Calculations on gaseous HfCl3(StBu)⁻ (doublet, anion of: (tert-butanethiolato)trichlorohafnium) with ωB97X-D3(BJ) yield a Hirshfeld spin population on the tert-butanethiolato ligand of 0.12.